r2SCAN+rVV10 gives ZrSe3(001) deposited on Ge(100) a work of separation per unit area of 0.633 J m-2, a minimum distance across the interface d_min of 2.43 Å and an interfacial dipole of 0.575 eV. r2SCAN+rVV10 with HSE06 band edges predicts that P63/mmc Zn(0001) on R-3m KNdS2(10-14) (remark: this method failed a lab check: a barrier's change between two metals on one substrate; 4f levels left out) has a Schottky barrier height for electrons of 0.802 eV and a Schottky barrier height for holes of 2.27 eV. r2SCAN+rVV10 predicts that Ca2SnO4(010) deposited on Si(100), coincidence cell 3 has a minimum distance across the interface d_min of 1.72 Å and an interfacial dipole of -3.17 eV. r2SCAN+rVV10 with HSE06 band edges gives single-layer PtS2 on a TaSe2 electrode (remark: this method failed a lab check: a barrier's change between two contacts, against spectra) a Schottky barrier height for electrons of 1.29 eV and a Schottky barrier height for holes of 1.36 eV. r2SCAN+rVV10 predicts that W2C(010) deposited on CoSi2(110) has a work of separation per unit area of 4.16 J m-2, a minimum distance across the interface d_min of 1.95 Å and a contact potential difference of -0.292 eV. r²SCAN gives CaPtGa4 [Cmcm, #63] a bulk modulus B of 81 GPa. r2SCAN+rVV10 with HSE06 band edges predicts that a film of Zr2InN(0001) on Cu2ZnSiTe4(103) (remark: this method failed a lab check: a barrier's change between two metals on one substrate) has a Schottky barrier height for electrons of 0.560 eV and a Schottky barrier height for holes of 0.319 eV. r2SCAN+rVV10 with HSE06 band edges predicts that P4bm Ba2TiSi2O8(100) on R-3 NiTiO3(0001) has a valence band step from NiTiO3 to Ba2TiSi2O8 of -1.38 eV and a conduction band step from NiTiO3 to Ba2TiSi2O8 of 0.317 eV. r2SCAN+rVV10 predicts that PrHg(110) deposited on cubic BN(110) has a minimum distance across the interface d_min of 2.47 Å and an interfacial dipole of -1.16 eV. r2SCAN+rVV10 with HSE06 band edges gives the BaMg2Bi2(0001)/InP(111)A heterointerface, coincidence cell 2 a valence band step from InP to BaMg2Bi2 of 0.862 eV and a conduction band step from InP to BaMg2Bi2 of 0.0499 eV. r²SCAN gives Zn2SnS4 [I-4, #82] a crystallographic density Dx of 4.00 g/cm3, a formation energy with respect to competing phases of 45 meV per atom and an atomization energy per atom of 3.30 eV per atom. r2SCAN+rVV10 predicts that MgI2(0001) deposited on SnO2(101) has a work of separation per unit area of 0.281 J m-2, a minimum distance across the interface d_min of 3.14 Å and an interfacial dipole of -0.645 eV. r2SCAN+rVV10 with HSE06 band edges predicts that the GaAs(110)/CuGaSe2(110) heterointerface has a valence band step from CuGaSe2 to GaAs of 0.347 eV and a conduction band step from CuGaSe2 to GaAs of 0.289 eV. r2SCAN+rVV10 predicts that Pna21 BiInO3(010) on F-43m BAs(110) has a work of separation per unit area of 2.55 J m-2, a minimum distance across the interface d_min of 1.41 Å and an interfacial dipole of -2.22 eV. r2SCAN+rVV10 gives the La-terminated X1 oxyorthosilicate-structured La2SiO5(010)–Cr(110) interface (remark: this method failed a lab check: a work of adhesion's change between two substrates) an interface separation energy of 1.37 J m-2, a metal–substrate work of adhesion Wa (not exceeding 2σ_metal) of 1.37 J m-2 and a contact angle of 124 degrees. r2SCAN+rVV10 gives Pt(111) on HfO2(111) (baddeleyite structure) (remark: this method failed a lab check: a work of adhesion's change between two substrates) an interface separation energy of 1.23 J m-2, a metal–substrate work of adhesion Wa (not exceeding 2σ_metal) of 1.23 J m-2 and a contact angle of 115 degrees.